1. 4H-SiC, defect pair of a scandium substitutional on silicon and a carbon-on-silicon antisite (Sc(Si)–C(Si)), 4H polytype, charge 0, Cs symmetry, local vibrational mode: the 4th highest of 4, mostly of atoms other than the defect's C, in a phonon gap: r²SCAN share of the mode's kinetic energy (on a C 1.42 Å from the defect's C) 0.48, share of the mode's kinetic energy (on a C 1.56 Å from the defect's C) 0.09, share of the mode's kinetic energy (on the defect's C) 0.08, share of the mode's kinetic energy (on a C 1.55 Å from the defect's C) 0.07, share of the mode's kinetic energy (on a nearby Sc) 0.03